## InAlO3 in P63/mmc, neutral In vacancy, 30-atom cell
DFT (PBEsol) results
mean outward NN displacement Δr around the defect: 0.229 Å
max. displacement of host atoms: 0.231 Å

## (001)-oriented ST12 Ge surface, slab thickness 9.0 Å, H-passivated
DFT (PBE) results
film thickness t between the outermost non-hydrogen atom centers: 7.462 Å
minimum pair distance r_min (H atoms omitted): 2.443 Å

## GaAl₅AsP₅ in Pmm2, No. 25, P(Al)× (next to 1 As and 3 P), 24-atom supercell
HSE06 hybrid DFT results
remark: doubtful
cell spin magnetic moment: 0.000 μB

## SnPb₃F₈ in Pm3̄m, No. 221
DFT (PBEsol) results
density: 7.333 g/cm^3
average nearest-neighbor distance ⟨dNN⟩: 2.525 Å
a-axis length: 5.868 Å
mean separation ⟨d⟩ between lead and its 8 closest neighbors: 2.549 Å
mean separation ⟨d⟩ between tin and its 8 closest neighbors: 2.517 Å

## ordered MoS₁.₅Se₀.₅ in C2/m, No. 12, nanosheet, 2L
PBE0@PBE results
E_vac − E_CBM: 3.8 eV

## (112̄0)-oriented SnGe₅ surface in P3m1, No. 156, slab thickness 4.2 Å, H-passivated
DFT (PBE) results
computed energy gap: 1.6 eV

## BN in P-6m2, sheet, 1 layer
r²SCAN+rVV10 results
formation energy from the elements: -1.4 eV atom⁻¹

## FeSn2 in I4/mcm, (101) surface, 10.2 Å film
PET-OMat-S (machine-learned potential) results
remark: not the ground state
surface formation energy: 0.7 J m-2